Ba$_{2}$Sn$_{6}$Te$_{9}$ (P-31m, trigonal)
functional: DFT-r2SCAN
net magnetic moment μ: 0.00 Bohr magnetons per atom

NaTiSi$_{2}$O$_{6}$ (P-1, triclinic)
functional: r2SCAN+U
net magnetic moment μ: 0.00 Bohr magnetons per atom

ordered Ba$_{0.5}$Sr$_{0.5}$O$_{2}$ (I-42d, tetragonal)
functional: DFT-r2SCAN
net magnetic moment μ: 0.00 Bohr magnetons per atom

PaHfS$_{4}$ (C2/m, monoclinic)
functional: r2SCAN+rVV10
remark: the magnetic order is undecided
net magnetic moment μ: 0.16 Bohr magnetons per atom

trirutile-type Li$_{2}$TiF$_{6}$
functional: r2SCAN+U
net magnetic moment μ: 0.00 Bohr magnetons per atom

AgMnF3 (C2/m)
functional: r2SCAN+U
remark: the magnetic order is undecided
net magnetic moment μ: 1.00 Bohr magnetons per atom

LaOs$_{2}$Al$_{2}$ (I4/mmm, tetragonal)
functional: DFT-r2SCAN
net magnetic moment μ: 0.00 Bohr magnetons per atom

(ClOF$_{3}$)$_{2}$(Cl$_{2}$) (P-1, triclinic)
functional: r2SCAN+rVV10
net magnetic moment μ: 0.00 Bohr magnetons per atom